DFT results

| compound | space group | system | theory | remark | result | experiment |
|---|---|---|---|---|---|---|
| rhombohedral Al4Au4Ba3O10Sr3 | R3 | - | r2SCAN | - | shear elastic modulus 36 GPa; Young's modulus (Y) 94 GPa | - |
| monoclinic O3W | P2 | - | r2SCAN | - | calculated lowest direct bandgap 2.82 eV | O3W (P21/c): smallest direct gap 3.5 eV (direct optical gap, photoelectrochemical) |
| half-Heusler TiPtSn | F-43m | - | HSE06 | - | calculated lowest direct bandgap 2.18 eV | - |
| M-YTaO4 | C2/c | - | r2SCAN | with a line 97% as strong at 323 cm⁻¹ | frequency of the most intense Raman mode in the 120–400 cm⁻¹ range 345 cm^-1 | - |
| monoclinic Bi2F9O6Y5 | Pc | - | HSE06 | - | calculated band-gap energy 4.87 eV | - |
| AgRh2Ir3Sb4Se8 | P-3 | - | r2SCAN+rVV10 | - | formation enthalpy -0.45 eV/atom | - |
| monoclinic OsP4Pt(001) surface | P2_1/c | - | r2SCAN | - | surface energy γ 1.02 J/m² | - |
| cubic Hg4Pt(100) surface | Im-3m | - | r2SCAN | - | work function Φ 4.09 eV | - |
| orthorhombic BeN2Si | Pna2_1 | temperature: 300 | Boltzmann equation in r2SCAN | - | Tr(κL)/3 (r2SCAN, T = 300 K) 144.5 W/(m K); lattice thermal conductivity along the least conductive direction at 300 K (BTE, r2SCAN) 140.41 W/(m K); r2SCAN Boltzmann-transport lattice thermal conductivity anisotropy (highest/lowest direction) at 300 K 1.05; average frequency-normalised phonon linewidth at 300 K (Boltzmann transport, r2SCAN) 0.16 %; off-diagonal fraction κOD/κL at 300 K (BTE, r2SCAN) 0.18 % | - |
| rhombohedral AsInSe3 | R3m | - | HSE06 | - | minimum direct CB1–CB2 splitting near the CBM (HSE06, up to 5 eV) 0.91 eV; limited density-of-states mass md for electrons with the HSE06 hybrid functional 0.24 m_e | - |
| Li3Nb7Pd2 | P4/mmm | - | r2SCAN | - | atomic volume 17.1 Å3/atom | - |
| Tm3YO6 | Pm | - | HSE06 | 4f levels left out | calculated band-gap energy 5.66 eV | - |